Computed values

| formula | symmetry | case | theory | result |
|---|---|---|---|---|
| Y$_5$Ru$_2$O$_{12}$ | C2/m, #12 | Ru-site Fe, substituted fraction x = 1/4 | hybrid DFT (HSE06) | a-axis lattice constant 12.21 angstrom; b lattice parameter 5.789 angstrom; unit-cell edge length c 7.269 angstrom; average distance from the dopant site to its 6 nearest neighbors 1.932 angstrom; volume change per atom -0.592 % |
| CaCr2B6 | Immm | Co substituting for Cr, 1 in 6 | DFT (PBEsol) | a-axis lattice constant 3.029 angstrom; b lattice parameter 6.465 angstrom; unit-cell edge length c 8.237 angstrom; average distance from the dopant site to its 10 nearest neighbors 2.156 angstrom; volume change per atom -0.501 % |